formula, space group, functional, ΔE_f [eV/atom]
Gd₂MnCl, P3m1, GGA-PBE, -0.76